Simulation summary

We ran rev-vdW-DF2 on the reaction cyclo[CH2CHCHCHCHCH]* → C6H6* + H* on N/Ti-terminated TiN(100) (remark: not checked against measurements) and found that its energy change of the surface reaction, each species adsorbed on its own is 0.23 eV.

When Al-substituted 3C-SiC (F-43m) at a doping level of 1.5×10²¹ atoms/cm³ (3.12% of Si lattice positions) (periodically doped with neutral impurities, r2SCAN cell parameters from before doping, excluding SOC) is calculated with TASK on r2SCAN geometries (remark: not checked against measurements), the depth of the Fermi level below the VBM (pristine host, same hole density, compensating jellium) is 0.165 eV.

We ran PBEsol + Boltzmann transport with a constant mean free path on the tantalum boride Ta3B4 (space group Immm) (r²SCAN geometry, a < b < c setting) (remark: the same calculation in r2SCAN missed its lab check) and found that its Hall carrier density at 295 K from the absolute value of the average Hall coefficient is 4.83 ×10²² cm⁻³ and its ratio of Hall mobility to mean free path (in nm) at 295 K is 1.24 cm²/Vs.

We ran hybrid DFT (HSE06) on an Y substitutional in silicon (Si) (net magnetization 0 μB (q = +1), 1 μB (q = 0)) and found that its ΔQ (+1/0) is 5.66 amu^½ Å and its maximum atomic displacement between charge states +1 and 0 is 0.46 Å.

When the gas-phase reaction TiF4(NCMe) → TiF4 + MeCN (NCMe: acetonitrile) is calculated with PBE0-D3(BJ), the d(Ti-N) to the leaving ligand in the reactant is 2.329 Å, the cumulative Wiberg-Mayer bond order of the leaving ligand to the remaining fragment is 0.24, the relaxed force constant (1/compliance constant) of the scissile bond is 52 N/m, the sum of Bader atomic charges over the leaving ligand in the reactant is 0.06 e and the vertical bond dissociation energy, electronic energy only is 82 kJ/mol.

We ran DFT (r2SCAN) on an In atom (bonded to 6 O; to 5 O without the defect; 2.99 Å from the defect) at interstitial H (charge -1; as a hydroxyl; nearest metals In at 2.4 Å, In at 2.6 Å, In at 2.6 Å, In at 2.9 Å and In at 3.0 Å) in amorphous ternary oxide containing indium and zinc in a mole ratio of 5 to 1 (remark: such values missed their lab check, which had only other elements; a learned potential made the glass; it may ionize in a larger cell; metals trap two of the electrons, and in HSE06 such forms are almost never as stable as charge +1; includes a lasting rearrangement of the glass; the sign means little, as η is near 1) and found that its C_Q(¹¹⁵In) is -65 MHz and its asymmetry parameter of the nuclear quadrupole interaction is 0.92.

When MeOH adsorbed on bare NiSi(010), in the setting Pnma, whose b is the shortest axis (non-dissociative adsorption, θ = 0.89 nm⁻²) is calculated with r2SCAN+rVV10 (remark: the thin slab distorts; the surface is metastable, as it has a lower form), the shortest interfacial O-Si bond, adsorbate O to substrate Si is 1.86 Å, the largest change in oxygen-hydrogen bond length on adsorption is 0.048 Å, the largest change in carbon-oxygen bond length on adsorption is 0.040 Å and the largest change in carbon-hydrogen bond length on adsorption is -0.008 Å.

When Al impurity at the coincidence interface of (110)-oriented Mo and (0001)-oriented Ru (1.05 nm² of interface per solute atom, supercell with 15:16 surface cells, rotation angle 24.7°, in-plane strains in Ru of 3% and 0.9%) is calculated with DFT (r2SCAN) (remark: this method missed its lab check; an idealized interface, with no sites tried inside the Ru), the Δ(2γ_int) per solute atom in the Rice-Wang model, solute on the Mo fracture surface (negative = embrittling) is -0.55 eV and the Δ(2γ_int), solute on the Mo fracture surface is -0.08 J m⁻².

We ran optB88-vdW//rev-vdW-DF2 on TiCl* decomposition to Ti* and Cl* over the silicon-terminated (021) facet of C49 TiSi2 (indexed with a < c < b) (remark: the same calculation in rev-vdW-DF2 missed its lab check; the surface itself rearranges) and found that its Ea from the adsorbed reactant is 1.20 eV.

We ran HSE06 on r2SCAN geometries on an H atom (neighbours In at 1.86 Å (which has 5 O), In at 1.96 Å (4 O); nearest O at 2.52 and 2.77 Å) at an O vacancy holding one H (charge +1; as H on metal; the missing O was bonded to 3 In and 1 Zn; nearest metals In at 2.0 Å, In at 2.2 Å, Zn at 2.2 Å, In at 2.7 Å and In at 3.5 Å) in amorphous indium gallium zinc oxide with an atomic ratio of In:Ga:Zn = 5:1:3 (remark: such values missed their lab check, which had only other elements; a learned potential made the glass) and found that its quadrupolar coupling C_Q(²H) is 0.067 MHz and its asymmetry parameter of the nuclear quadrupole interaction is 0.10.

We ran r2SCAN+rVV10 on Al,F-codoped polar orthorhombic HfO2 (Pca2₁) with Al on 12.5% of cation sites and F on 6.25% of anion sites (no applied stress, one SQS realization with cell contents Hf28Al4O60F4) (remark: a more distorted form of the stress-free polar phase is lower) and found that its average dynamical charge of Al, Born (transverse) is 3.35 e, its average dynamical charge of Hf, Born (transverse) is 5.10 e, its average dynamical charge of O, Born (transverse) is -2.50 e and its average dynamical charge of F, Born (transverse) is -1.49 e.

When the gas-phase dissociation InCl3(CO)⁻ → InCl2(CO)⁻ + Cl is calculated with ωB97M-V//ωB97X-D3(BJ) (remark: not checked against measurements; the ion is at best metastable), the D(0 K) is 2.59 eV.